Calculated properties

formula; symmetry; method; remark; N(E) within ~0.2 eV of E_F [states/eV per atom]; spin polarisation near the Fermi level [%]; maximum local spin moment [μ_B]
iron aluminum germanide Fe₆AlGe; P4/mmm, #123; HSE; doubtful: it relaxed to a cell whose proportions differ from the given one's by over 8%; 0.448; -48.63; 3.135